crystal; system; theory; remark; highest harmonic normal-mode frequency of the gas species with the glass network fixed [1/cm]; 2nd highest harmonic normal-mode frequency of the gas species with the glass network fixed [1/cm]; harmonic vibrational frequency of the guest's 3rd highest mode with the glass atoms frozen [1/cm]; 4th highest harmonic vibrational wavenumber of the guest in the rigid glass [1/cm]
low-density a-SiO2; one H2 molecule, at the transition state in the bottleneck of one simulation cell, within a ring of 8 Si and 8 O, centered 2.79 Å from the nearest atom of the unperturbed glass, shortest contact H···O 2.58 Å; r2SCAN+rVV10; the glass is a bond-switching model; 4390; 350; 240; 190